First-principles data

r²SCAN on r²SCAN+rVV10 geometries gives a Pca2_1 ZrO$_2$ (111) slab in vacuum (8 cation layers) (P ∥ c, OH⁻(ads) on the P+ face and H⁺(ads) on the P− face, 1 of each per 46 Å² cell) (remark: not checked against measurements; sensitive to the arrangement of H) a ΔE$_{vac}$ (P+ surface minus P− surface) of 0.54 eV.

r²SCAN+rVV10 gives a Pca2_1 HfO$_2$ (001) slab in vacuum (6 cation layers) (polar along c, each face carrying 1 H$_2$O per 26 Å² cell, with 1 H⁺ fewer on the positive face and 1 more on the negative face) (remark: not checked against measurements; sensitive to the arrangement of H) a ΔE$_{vac}$ (P+ surface minus P− surface) of 1.23 eV.

PBEsol on r²SCAN+rVV10 geometries gives a Pca2_1 Hf$_{0.5}$Zr$_{0.5}$O$_2$ (001) slab in vacuum (3 cation layers) (polar axis along c, alternating Hf and Zr planes, clean surfaces) (remark: not checked against measurements; it may have no barrier to the lower form; only metastable) a ΔE$_{vac}$ (P+ surface minus P− surface) of -2.17 eV.